Compound & Symmetry & System & Functional & Remark & Result \\
\hline
amorphous form of Ga$_2$O$_3$ & - & metal atom (of those within 4 Å) whose 1s level changes most at an O vacancy (charge +2) & r²SCAN ΔSCF & not checked against measurements; a learned potential made the glass; some sites aren't minima in HSE06; some sites include a lasting rearrangement of the glass & 1-sigma scatter of the Ga 2p core-electron binding energy shift (ΔCEBE) across 39 sites where the atom concerned is gallium 0.39 eV \\
hydroxylated (-111) surface of monoclinic HfO$_2$ with 2.3 terminal OH/nm² and 2.3 bridging OH/nm² & - & band of the rock of CH2 bonded to C and Si (mixed with the rock of CH3 bonded to C; rock of CH2 bonded to two C; the higher in wavenumber of 2 such; one mode per cell) at the reacting site after the step O-H* + Si(nPr)Cl3 → O-Si(nPr)Cl2* + HCl, 1.3 nm² supercell & PBEsol & not checked against measurements; the product may have lower forms & infrared intensity per cell for polarization perpendicular to the surface 2.5 km/mol \\
A-type lanthanum(III) oxide & - & point defect Si$_\text{La}$, spin-polarized, total moment 0 μB at charge state +1 and 1 μB at charge state 0 & HSE06 & one charge is never the lowest (negative U); depends on the cell's size; from an extrapolated curve; such values missed their lab check & relaxation energy in charge state 0, from the equilibrium geometry of charge state +1 0.89 eV; dimensionless Huang–Rhys coupling constant S for the defect relaxing in charge state 0 from its charge +1 geometry 29 \\
freestanding ZrO$_2$ membrane with (101) faces and 6 cation layers, derived from the tetragonal P42/nmc polymorph & - & bare slab with 2 Dy replacing surface-layer Zr and 1 oxygen vacancy per 45 Å² in-plane cell, indices in the 3.6 × 3.6 × 5.2 Å basis & r²SCAN on r²SCAN+rVV10 geometries & the same calculation in r2SCAN+rVV10 missed its lab check; the doped film is only metastable with the dopants in the middle & E$_{seg}$(Dy) vs. slab center, negative means segregation is favored -0.505 eV per Dy \\
the aqueous oxidation of the Si-Ge bond of SiH(GeH3)2-GeH3 (a cluster model of SiGe) by H2SO5 & - & 3 further explicit waters, etchant at 1 mol/L, its parts already together, one-step oxidation & ωB97M-V/SMD//B3LYP-D4 & this method missed its lab check; ωB97M-V's barriers for Ge and SiGe are far above those from measured etch rates & Gibbs free energy of activation ΔG‡ at 25 °C for the greatest climb from the reactants or any previously reached minimum 142.8 kJ mol⁻¹; per-bond log10 TST rate (rate in s⁻¹) for 1 M preassociated etchant at T = 25 °C -12.2 \\
rutile tin(IV) oxide & P4$_2$/mnm & point defect Ag$_\text{Sn}$, spin-polarized, total moment 0 μB at charge state +1 and 1 μB at charge state 0 & r²SCAN + one-dimensional multiphonon theory with HSE06 coupling & other routes probably dominate; such values missed their lab check badly, and real capture can be far faster & hole capture cross-section σ$_p$ at 300 K via direct multiphonon emission, defect charge q = 0 before capture 8.8e-20 cm² \\
gas-phase reaction Mo(CO)5(CNMe) → Mo(CO)4(CNMe) + CO & - & CNMe: methyl isocyanide & ωB97M-V//PBE0-D3(BJ) & this method missed its lab check & reaction free energy at 500 K and 1 bar 71 kJ mol⁻¹; reaction free energy at 700 K and 1 bar 38 kJ mol⁻¹ \\
single Zn adatom at a B-type step on Zn(0001) & - & - & transition-state theory on RPBE with r²SCAN+rVV10's prefactor & the same calculation in r2SCAN+rVV10 missed its lab check on barriers; only a scale, as the barrier is under 3 kT & jump rate per path over the step edge to the lower terrace at 25 °C 6.2e+11 s⁻¹; jump rate per path over the step edge to the lower terrace at 100 °C 6.5e+11 s⁻¹; jump rate per path over the step edge to the lower terrace at 250 °C 6.9e+11 s⁻¹; jump rate per path over the step edge to the lower terrace at 400 °C 7.2e+11 s⁻¹ \\
TiN(111) where the next N layer is entirely NH & - & reaction N-H* + AlCl3 → N-AlCl2* + HCl (first ligand exchange), surface cell area 0.93 nm² & r²SCAN+rVV10 & this method missed its lab check on barriers & E$_a$ (relative to the adsorbed state) 0.94 eV; transition-state energy relative to the separated reactants -1.11 eV; reverse barrier height with respect to the products in their adsorbed state 0.17 eV; E$_a$,overall incl. desorption (largest energy increase from any state to a later one) 1.20 eV \\
clean GaN(10-10) slab & - & band of the antisymmetric Si-C stretch of CH3 bonded to Si (mixed with the rock of CH3 bonded to Si; the higher in wavenumber of 2 such; 2 modes per cell) at the reacting site after the step SiMe3(NMe2) → SiMe3* + NMe2*, 1.0 nm² supercell & r²SCAN+rVV10 & the product may have lower forms & avg. bond length (stretching bonds) 1.867 Å; Cartesian interatomic force constant along the bond 14.5 eV/Å²; fraction of the band's vibrational character from the assigned motion 43 % \\
product complex of the gas-phase ligand exchange TiHCpCl2 + SiH4 → TiH2CpCl + SiH3Cl & - & singlet state & ωB97X-D3(BJ) & - & r(Si–Cl) for the bond made in the reaction 2.11 Å; Mayer bond order of the new Si–Cl bond made by the reaction 1.05 \\
zinc atom replacing rhodium at the Σ3 [1-10](111) symmetric tilt grain boundary in RhAl of CsCl type & - & areal solute density 1/0.61 nm⁻² & r²SCAN & not checked against measurements; the fracture surfaces are metastable & Rice-Wang embrittlement energy per solute atom, signed negative for embrittlers and positive for cohesion enhancers, solute not redistributed after cleavage -0.86 eV; solute-induced change in work of separation, without solute migration to a more stable surface site -0.22 J m⁻²; surface segregation energy from a substitutional site in bulk RhAl, solute left at its as-cleaved site (negative if bound) -2.18 eV \\
amorphous mixed oxide of indium, gallium and zinc in the atomic proportions 2:1:3 & - & O atom (neighbours Ga at 1.90 Å (which has 5 O), Zn at 1.99 Å (4 O), Zn at 2.03 Å (4 O), In at 2.61 Å (6 O)), defect-free, melt-quenched sample 1, broadened by 1 eV, energy scale aligned to the experimental peak of ZnO & LAK with a full core hole on r²SCAN geometries & not checked against measurements; a learned potential made the glass & absolute height of the 1st of 3 peaks in the oxygen K-edge absorption spectrum 1.07 Mb; O K-edge XAS intensity at the top of peak 2 of 3 (as a cross section) 0.82 Mb; O K-edge absorption cross section at the 3rd of 3 peaks 0.38 Mb \\
amorphous Ga-Zn mixed oxide with a molar Ga-to-Zn ratio of 2:1 & - & Zn atom (bonded to 4 O; 3.92 Å from the defect) at interstitial H (charge -1; as a hydroxyl; nearest metals Ga at 2.4 Å, Ga at 2.4 Å, Ga at 2.7 Å, Zn at 2.8 Å and Ga at 3.1 Å) & LAK on r²SCAN geometries & such values missed their lab check; a learned potential made the glass; metals trap two of the electrons; includes a lasting rearrangement of the glass & ⁶⁷Zn quadrupole coupling C_Q (eQV_zz/h) -11.5 MHz \\
wurtzite ZnO & P63mc & Na on Zn's site next to S on O's site, charge +1 & r²SCAN & - & average Bader charge of 2 Zn atoms 3.4 Å from the defect center 1.24 e; atoms-in-molecules (AIM) charge of one zinc atom 3.6 Å from the defect's center 1.25 e; atoms-in-molecules (AIM) charge of one zinc atom 3.7 Å from the defect's center 1.19 e; atoms-in-molecules (AIM) charge of one oxygen atom 3.7 Å from the defect's center -1.28 e; atoms-in-molecules (AIM) charge of one oxygen atom 3.8 Å from the defect's center -1.27 e; atoms-in-molecules (AIM) charge of one oxygen atom 3.9 Å from the defect's center -1.28 e \\
wurtzite-phase Al$_{0.67}$Sc$_{0.33}$N(0001) layer between two molybdenum (110) contacts held at the same potential & - & 8 cation planes thick, ordered alloy with zigzag chains of the rarer cation, bcc Mo strained to fit the film, single domain, with 1/3 O added for each outermost cation at its top interface, polarized toward the top interface & PBEsol on r²SCAN+rVV10 geometries & not checked against measurements; an interface reacted & change in conduction band offset at the top electrode relative to the stoichiometric interface -0.18 eV \\
nickel (Ni) & Fm-3m & pure shear stress on the (110) plane in the [001] direction & PBEsol & - & strain energy at 1.4% shear strain 1.0 meV atom⁻¹; strain energy at 3.5% shear strain 6.0 meV atom⁻¹; strain energy at 7% shear strain 23.7 meV atom⁻¹; strain energy at 10.5% shear strain 52.4 meV atom⁻¹; strain energy at 14% shear strain 91.3 meV atom⁻¹ \\
H/Ru(0001) (1 ML, fcc hollow) & - & Cl atom (bonded to Ga; one of 3 alike) of intact adsorbed GaCl3, adsorption density 0.99 nm⁻² & RPBE ΔSCF on r²SCAN+rVV10 geometries & its lab check passed, but had no case like this & Cl 2p3/2 binding energy (referenced to the Fermi level, calibrated to one measured line) 197.62 eV \\
a-SiO$_2$ surface with an areal OH density of 4.1 × 10¹⁴ cm⁻² & - & reaction O-H* + O-Al(OiPr)2* → (O)2Al(OiPr)* + iPrOH (later ligand exchange; following O-H* + Al(OiPr)3 → O-Al(OiPr)2* + iPrOH; the grafted Al is bonded to one O and one OH of the surface), 1.45 nm² surface cell & HSE06-D3(BJ)//r²SCAN+rVV10 & not checked against measurements; one patch of a glass that a learned potential made & E(separated products) − E(initial state) 1.72 eV; ΔE$_{rxn}$ to the separated products at the best site found 1.46 eV; surface reaction energy before desorption of the gaseous product -0.19 eV; volatile by-product desorption energy 1.91 eV \\
the reaction Co(acac)2* → Co(CH3C(O)CHC(CH2)O)(acac)* + H* on Co/Si-terminated CoSi(100) precovered with 6.4 Cl per nm² & - & 1.56 nm² cell, acac: acetylacetonate & RPBE//rev-vdW-DF2 & the reactant is unbound in this method, so this means little & transition-state energy relative to the adsorbed reactant 2.69 eV \\
hafnium zirconate (HfZrO$_4$) & Pc & W$_\text{Hf}$–Y$_\text{Zr}$ center, atomically ordered alloy, global-minimum geometry for each charge state q & r²SCAN & not checked against measurements & transition level ε(+1/0) measured from the VBM 2.57 eV; pressure coefficient of ε(+1/0) − E$_V$ -1 meV/GPa; pressure coefficient of the (+1/0) transition level relative to the conduction band, as depth below the CBM 14 meV/GPa \\
twin boundary on the (50-53) plane of WC-type TaN & - & - & r²SCAN & a lower structure may exist & closest N-N approach 2.66 Å; nearest-neighbour N–Ta spacing (minimum) 2.01 Å; closest Ta-Ta approach 2.76 Å \\
free-standing TiO$_2$(110) (α-PbO$_2$-type parent phase, Pbcn, No. 60, thickness of 4 cation layers) & - & indexed in a 4.5 × 5.5 × 4.9 Å basis, double-sided H$_2$O adsorption, 3 per side per 35 Å² cell & one-shot HSE06 on r²SCAN+rVV10 orbitals and geometries & this method missed its lab check; some molecules are loosely bound and turn easily; sensitive to the arrangement of H; the k-mesh can miss a band edge & ionisation energy from the bulk band edge (face with the higher vacuum level) 7.91 eV; bulk-referenced ionization potential on the side with the lower vacuum level 7.51 eV \\
tetragonal P42/nmc HfO$_2$ with Sr and Ta substituting 3.12% and 6.25% of the cations, respectively & - & stress-free, Hf$_{29}$Ta$_2$SrO$_{64}$ SQS supercell, one configuration & r²SCAN & not checked against measurements; the tetragonal cell is distorted, and is tetragonal only on average & average high-frequency dielectric constant ε$_∞$ 4.77 \\
Al- and W-codoped o-HfO$_2$ (Pca2₁), Al at 12.5% and W at 6.25% of the cation sublattice & - & no applied stress, random alloy modelled by one Hf$_{26}$Al$_4$W$_2$O$_{64}$ SQS, single-domain, axis convention: 1 the longest axis, 3 parallel to P on the fluorite-referenced branch & PBEsol & not checked against measurements & piezoelectric charge constant d33 -3.4 pm/V; piezoelectric charge constant d31 -14.8 pm/V; piezoelectric charge constant d32 -2.9 pm/V; piezoelectric charge constant d15 -14.7 pm/V; piezoelectric charge constant d24 7.7 pm/V; d$_{33}$,f of a substrate-clamped film along the c axis -6.20 pm/V \\
amorphous Na$_2$Si$_2$O$_5$ network & - & one H2O molecule & PBE0-D3(BJ) on r²SCAN+rVV10 geometries & not checked against measurements; a learned potential made the glass; for the intact gas, which may also react with the glass & E$_{sol}$ (most stable site, vs. free gas, < 0 if bound, median of 5 cells) -1.25 eV \\
stack of α-In2Se3 (fourfold side up), α-In2Se3 (fourfold side down) and α-In2Se3 (fourfold side down) (bottom to top) in AcBbA CaAbC BcCaB stacking & - & atomic planes listed from the bottom, A/B/C for anions and a/b/c for cations & LDA & not checked against measurements; rough, as the gap is nearly or fully closed; the LDA lacks long-range dispersion & layer-layer binding energy per vdW interface 10.65 meV/Å² \\
hexagonal boron nitride & - & Be$_\text{B}$–Si$_\text{B}$ center, at the measured lattice, charge +1, spin 1/2, about C1 symmetry, nucleus: Be with 3 N at 1.55 to 1.58 Å, part of the defect, 1.58 Å from the atom with the most spin & HSE06 & - & ⁹Be hyperfine tensor principal value of least absolute size 1.79 MHz; principal hyperfine value of Be-9, middle in magnitude 4.76 MHz; principal ⁹Be hyperfine coupling largest in magnitude 4.94 MHz \\
amorphous mixed oxide of indium, gallium and zinc in the atomic proportions 4:1:1 & - & O atom (bonded to 3 In and 1 Zn; 3.49 Å from the defect) at an O vacancy holding one H (charge -1; as H on metal; the missing O was bonded to 3 In; nearest metals In at 2.0 Å, In at 2.1 Å, In at 2.3 Å, In at 3.1 Å and In at 3.3 Å) & HSE06 on r²SCAN geometries & such values missed their lab check; a learned potential made the glass; metals trap two of the electrons, and in HSE06 such forms are almost never as stable as charge +1; includes a lasting rearrangement of the glass; the sign means little, as η is near 1 & ¹⁷O quadrupole coupling constant (C_Q) -3.36 MHz \\
Fe(110) + adatom & - & reaction Fe(CH3COO)* → Fe(CH3COO)(g) at the added Fe atom (originally bonded to 4 Fe), surface unit cell of 1.44 nm² & RPBE//r²SCAN+rVV10 & not checked against measurements; a state may be metastable & E$_{des}$ of the etch product 3.52 eV \\
amorphous Ga-Zn oxide (Ga:Zn = 5:1) & - & O atom (bonded to 4 Ga; to 3 Ga without the defect; 3.85 Å from the defect) at an O vacancy (charge +2; the missing O was bonded to 2 Ga and 1 Zn; nearest metals Ga at 1.6 Å, Ga at 2.4 Å, Zn at 2.8 Å, Ga at 3.4 Å and Ga at 3.6 Å) & r²SCAN & not checked against measurements; a learned potential made the glass; without the cell's charged background, about 0.2 eV higher per unit of positive charge; with the core hole its sign may differ & O 1s binding energy shift in the initial-state approximation, relative to the O mean in the pristine film 0.12 eV; O 1s binding energy shift in the initial-state approximation, relative to the same atom without the defect 0.19 eV \\
Si(100)-(2×1), with one H on each dimer atom & - & gain peak (mostly the Si-H stretch of SiH bonded to three Si; the lower in wavenumber of 2 such) in the infrared difference spectrum (after less before, reacting groups only, field normal to the surface, 20 cm-1 line width) of the step Si-H* + Hf(NEt2)4 → Si-Hf(NEt2)3* + HNEt2, 1.2 nm² cell & r²SCAN+rVV10 & the product may have lower forms & ω$_{harm}$ 2137 cm^-1 \\